Simulation summary

Compound; Symmetry; Method; Remark; Result; lab value
CrCoB3; No. 63; DFT-r2SCAN; -; "maximum magnetic moment on an individual atom 1.68 μ_B; J_s 0.00 T; magnitude of the spin polarization at the Fermi level 0.00 %; energy change from FM to the most stable non-FM ordering -34 meV per magnetic atom"; -
Y4CoN5; No. 71; DFT-r2SCAN; -; "maximum magnetic moment on an individual atom 1.21 μ_B; J_s 0.00 T; magnitude of the spin polarization at the Fermi level 0.00 %; energy change from FM to the most stable non-FM ordering -112 meV per magnetic atom"; -
NpNbO5; C2/m; DFT-r2SCAN; -; "maximum magnetic moment on an individual atom 1.67 μ_B; J_s 0.00 T; energy change from FM to the most stable non-FM ordering -0.8 meV per magnetic atom"; -
LiCa2NiH6; No. 225; DFT-r2SCAN; -; "maximum magnetic moment on an individual atom 0.51 μ_B; J_s 0.00 T; magnitude of the spin polarization at the Fermi level 0.00 %; energy change from FM to the most stable non-FM ordering -25.3 meV per magnetic atom"; -
BaCr2VO6; No. 63; r2SCAN+U; -; "maximum magnetic moment on an individual atom 2.40 μ_B; J_s 0.00 T; energy change from FM to the most stable non-FM ordering -22 meV per magnetic atom"; -
AcTe; Pm-3m; DFT-r2SCAN; -; "maximum magnetic moment on an individual atom 0.30 μ_B; J_s 0.12 T; magnitude of the spin polarization at the Fermi level 0.00 %; energy change from FM to the most stable non-FM ordering 7 meV per magnetic atom"; -
V2PdAu2N; No. 164; DFT-r2SCAN; -; "maximum magnetic moment on an individual atom 0.50 μ_B; J_s 0.00 T; magnitude of the spin polarization at the Fermi level 0.00 %; energy change from FM to the most stable non-FM ordering -4.3 meV per magnetic atom"; -
MnCuSn4; P4/mcc; DFT-r2SCAN; -; "maximum magnetic moment on an individual atom 3.50 μ_B; J_s 0.00 T; magnitude of the spin polarization at the Fermi level 0.00 %; energy change from FM to the most stable non-FM ordering -62 meV per magnetic atom"; -
Sr2CaTi3Pd6Sb6; No. 164; DFT-r2SCAN; the magnetic order is undecided; "maximum magnetic moment on an individual atom 0.91 μ_B; J_s 0.10 T; magnitude of the spin polarization at the Fermi level 15 %; energy change from FM to the most stable non-FM ordering 0.0 meV per magnetic atom"; -
CsIrTaO6; No. 74; DFT-r2SCAN; -; "maximum magnetic moment on an individual atom 1.01 μ_B; J_s 0.00 T; energy change from FM to the most stable non-FM ordering -7 meV per magnetic atom"; -
FePd; I41/amd; DFT-r2SCAN; -; "maximum magnetic moment on an individual atom 3.28 μ_B; J_s 1.49 T; magnitude of the spin polarization at the Fermi level 75 %; energy change from FM to the most stable non-FM ordering 83 meV per magnetic atom"; "FePd (CuAu type, P4/mmm): ordered moment 2.9 μB (for Fe, ordered state); FePd (P4/mmm): saturation magnetisation 1.382 T"
BaFe4P12; No. 204; DFT-r2SCAN; -; "maximum magnetic moment on an individual atom 0.81 μ_B; J_s 0.08 T; magnitude of the spin polarization at the Fermi level 56 %; energy change from FM to the most stable non-FM ordering 28 meV per magnetic atom"; -
iron germanium sulfide (Fe2GeS4); No. 121; DFT-r2SCAN; -; "maximum magnetic moment on an individual atom 3.15 μ_B; J_s 0.00 T; energy change from FM to the most stable non-FM ordering -199 meV per magnetic atom"; Fe2GeS4 (phase not stated): ordered moment 3.6 μB (for Fe, 4.2 K, Fe II site)
lithium iron arsenide (LiFeAs); No. 119; DFT-r2SCAN; -; "maximum magnetic moment on an individual atom 3.13 μ_B; J_s 0.00 T; magnitude of the spin polarization at the Fermi level 0.00 %; energy change from FM to the most stable non-FM ordering -189 meV per magnetic atom"; -
Fe3Pt2; No. 139; DFT-r2SCAN; -; "maximum magnetic moment on an individual atom 3.32 μ_B; J_s 1.74 T; magnitude of the spin polarization at the Fermi level 54 %; energy change from FM to the most stable non-FM ordering 43 meV per magnetic atom"; -
CsMoBr4; No. 10; DFT-r2SCAN; -; "maximum magnetic moment on an individual atom 2.02 μ_B; J_s 0.00 T"; -
t-triiron boride; No. 82; DFT-r2SCAN; -; "maximum magnetic moment on an individual atom 2.65 μ_B; J_s 2.16 T; energy change from FM to the most stable non-FM ordering 126 meV per magnetic atom"; saturation magnetisation 1.62 T (tetragonal, 298 K)
CuBeF4; No. 15; r2SCAN+U; -; "maximum magnetic moment on an individual atom 0.81 μ_B; J_s 0.00 T; energy change from FM to the most stable non-FM ordering -1 meV per magnetic atom"; -
alpha-VO(SO4); P4/n; r2SCAN+U; the magnetic order is undecided; "maximum magnetic moment on an individual atom 0.73 μ_B; J_s 0.15 T; energy change from FM to the most stable non-FM ordering 0.0 meV per magnetic atom"; -
PbBiFeTiO6; No. 7; r2SCAN+U; -; "maximum magnetic moment on an individual atom 3.93 μ_B; J_s 0.00 T; energy change from FM to the most stable non-FM ordering -87.1 meV per magnetic atom"; -
NbNi4Zn; F-43m; DFT-r2SCAN; the magnetic order is undecided; "maximum magnetic moment on an individual atom 0.14 μ_B; J_s 0.07 T; magnitude of the spin polarization at the Fermi level 28 %; energy change from FM to the most stable non-FM ordering 3 meV per magnetic atom"; -
Ni3O4; Cmmm; r2SCAN+U; -; "maximum magnetic moment on an individual atom 1.66 μ_B; J_s 0.00 T; energy change from FM to the most stable non-FM ordering -105 meV per magnetic atom"; -
LiMnF3; No. 161; r2SCAN+U; -; "maximum magnetic moment on an individual atom 4.23 μ_B; J_s 0.00 T; energy change from FM to the most stable non-FM ordering -15 meV per magnetic atom"; -
V2O3F; Cmcm; r2SCAN+U; -; "maximum magnetic moment on an individual atom 1.46 μ_B; J_s 0.55 T; energy change from FM to the most stable non-FM ordering 5 meV per magnetic atom"; -